Calculations on Cu2HgSiSeTe3 (Cm) (uniaxially strained by -3.6% along [100], zero transverse strain) with r2SCAN yield a mean distance to the nearest neighbour of 2.464 Å, a shortest distance from Cu to its first shell of neighbours of 2.394 Å and a longest distance from Cu to its first shell of neighbours of 2.558 Å.